DFT results

Sb4STe5 (space group Cm), sheet, 1 layer by HLE17 (remark: doubtful) → IP 6.16 eV
AuTi, film with its surfaces parallel to the (100) planes, thickness of about 14 Å, with substitution of the outermost Au by Cu by DFT-HSE06 → net magnetic moment μ 0.72 μB/atom
MoWSn2S8 (space group P3m1) by r2SCAN+D3(BJ) → calculated E_gap (HOMO-LUMO) 0.017 eV
Ti2ZrC3 (space group I4/mmm), point defect Si_{C} (next to 2 Ti and 4 Zr), site fraction 1/15 by PET-OMat-S (machine-learned potential) → substitution energy E_sub 3.37 eV
SnBa2Te3 (space group P-3m1), (11-20) surface plane, 9.5 Å thin film by DFT (LDA) → calculated band gap 1.58 eV
Al6AsSb5 (space group C2) by DFT-r2SCAN → lattice parameter along the a axis 13.62 Å, cell length b 6.090 Å, c-axis length 8.618 Å
Al4Mo (space group I4/m), (100) surface plane, 9.8 Å thin film by DFT-r2SCAN → surface energy 1.95 J m-2
InCa4Sb (space group P4/mmm), (101) surface plane, 17.2 Å thin film by DFT-HSE06 → calculated direct gap Eg,dir 0.225 eV
AlZnZr2, film with its surfaces parallel to the (010) planes, around 8 Å in thickness, indices relative to the ordered structure's axes by DFT-PBEsol → lattice parameter along the a axis 4.150 Å, cell length b 10.86 Å, mean nearest-neighbour distance 2.670 Å, separation of the outermost nuclei along the surface normal 6.415 Å
Y2CaAs2 (space group P4/mbm), (100) surface plane, 3.9 Å thin film by DFT-HSE06 → calculated band gap 0.00 eV
ScBa2AsO6 (space group Fm-3m), point defect N_{O}, site fraction 1/24 by DFT-PBEsol → cell spin magnetic moment 1 μB, max. atomic spin moment ms 0.538 μB
MnCa2O4 (space group Pbam), (010) surface plane, 13.9 Å thin film by DFT-HSE06 → calculated band gap 2.88 eV
Co4ZrHf3 (space group R-3m), neutral point defect Va_{Co} (next to 5 Hf and 3 Zr), 32 atoms per supercell by DFT-r2SCAN → average displacement of first-nearest-neighbor atoms away from the defect site -0.051 Å, max. displacement of host atoms 0.074 Å
ZnS (space group P3m1), substitutional vanadium on the Zn site (site 3 of 8), site fraction 1/24 by vdW-DF2 (remark: doubtful) → calculated largest gap near EF 0.998 eV [observed: undoped ZnS (phase not stated): band gap = 3.68 eV (bulk, approximate value)]
CrTi4N5 (space group I4/mmm), (110) surface plane, 8.4 Å thin film by DFT-r2SCAN (remark: not the ground state) → net magnetic moment μ 0.27 μB/atom
CaMg8Rh4 (space group I4/mmm) by PET-MAD-S 1.6 (machine-learned potential) → formation energy from the elements -0.37 eV per atom
HgCdTe2 (space group Pm), point defect In_{Hg} (site 1 of 3), site fraction 1/6 by DFT-HSE06 → calculated largest gap near EF 0.409 eV, calculated E_gap (HOMO-LUMO) 0.000 eV
B1 ZnO, neutral point defect Va_{Zn}, supercell size: 32 atoms, chemical potential limit: Zn-rich by DFT-r2SCAN → formation energy E_f 4.38 eV
Rh2V3 (space group I4/mmm), (110) surface plane, 8.3 Å thin film by PET-MAD-S 1.6 (machine-learned potential) → surface energy 2.53 J m-2
LiO2 (space group Pa-3), (001) surface plane, 12.0 Å thin film by HISS (remark: doubtful: it includes the strain energy of another functional's geometry) → surface energy -2.14 J m-2
Sn3Pb4S7 (space group Cm) by DFT-r2SCAN → calculated E_gap (HOMO-LUMO) 0.117 eV
Ca6TiO8 (space group Fm-3m) by DFT-PBEsol → lattice parameter along the a axis 9.381 Å
Ga2TeSe4 (space group C2/m) by DFT (LDA) → volume 24.9 A^3/atom
AuV2S4 (space group Imm2), (110) surface plane, 9.2 Å thin film by HSE12s → N(E) within ~0.2 eV of EF 0.174 states/eV per atom